Computed values

TaOCl3 [P42/mnm] (at 1.5 GPa) was studied in HSEsol, where its calculated band gap equals 4.09 eV.
Within HSE06@PBE, In3AlO6 [R3, No. 146] (under biaxial strain of +1.6% in the (0001) plane, other dimensions fixed) is found to have a calculated band gap of 2.80 eV.